DFT results

| formula | symmetry | method | E(VB) − E(VB−1) [eV] |
|---|---|---|---|
| hexagonal BaNaP | P-62m | r²SCAN+rVV10 | 0.28 |
| La4MgTe7 | Cm | r²SCAN+rVV10 | 0.23 |
| RbLaTe4 | P4/nbm | r²SCAN+rVV10 | 0.46 |
| monoclinic C$_{11}$H$_{14}$BCoF$_{4}$ | Cc | r²SCAN+rVV10 | 0.00 |
| monoclinic LaRbSiSe$_{4}$ | P2$_{1}$/m | r²SCAN+rVV10 | 0.16 |
| rhombohedral Bi$_{3}$O$_{4}$F | R-3m | r2SCAN | 0.40 |
| monoclinic CrNdO$_{4}$Cl | C2/m | r2SCAN | 0.29 |
| hexagonal WCs$_{6}$P$_{4}$ | P6$_{3}$mc | r²SCAN+rVV10 | 0.27 |
| trigonal Ga$_{5}$La$_{3}$SiO$_{14}$ | P3 | r2SCAN | 0.00 |
| orthorhombic SnCdKRb | Amm2 | r2SCAN | 0.50 |
| Na3Li3MgBr8 | R-3m | r²SCAN+rVV10 | 0.00 |
| BaSrBiNbO6 | P222 | r2SCAN | 0.00 |
| ScO2 | C2/m | r2SCAN | 0.00 |
| KTl4Cl5 | Immm | r²SCAN+rVV10 | 0.21 |
| BaSr3P2Br2 | Cm | r²SCAN+rVV10 | 0.01 |
| LiSr2IO6 | Fm-3m | r2SCAN | 0.00 |
| rhombohedral NdAl3(BO3)4 | R32, rhombohedral | r2SCAN | 0.14 |
| monoclinic SrK$_{2}$P$_{2}$O$_{6}$ | C2/m | r2SCAN | 0.58 |
| tetragonal Li$_{2}$KRbTe$_{2}$ | P4mm | r²SCAN+rVV10 | 0.00 |
| tetragonal Ca$_{2}$Fr$_{3}$H$_{7}$ | I4/mmm | r2SCAN | 0.02 |
| Na2Zn(SeO4)2·2H2O | P-1 | r2SCAN | 0.12 |
| rhombohedral ScAuS$_{2}$ | R-3m | r2SCAN | 0.00 |
| cubic Ca$_{3}$BaCs$_{4}$F$_{12}$ | Im-3m | r2SCAN | 0.00 |
| trigonal MgN$_{2}$O$_{6}$ | P-3m1 | r²SCAN+rVV10 | 0.19 |
| Ba4ZrO6 | R-3c | r2SCAN | 0.09 |
| SeO2 | P42/mbc | r²SCAN+rVV10 | 0.00 |
| CsLiLa2O4 | Cmcm | r2SCAN | 0.00 |
| tetragonal AlScK$_{2}$O$_{4}$ | I-4 | r2SCAN | 0.00 |
| orthorhombic K$_{2}$PO$_{3}$F | Pnma | r2SCAN | 0.00 |
| In3GaO6 | R-3 | r2SCAN | 0.00 |
| CH3N4NaO2 | P21/c | r²SCAN+rVV10 | 0.00 |
| trigonal Ba$_{10}$P$_{6}$O$_{24}$S | P-3 | r2SCAN | 0.00 |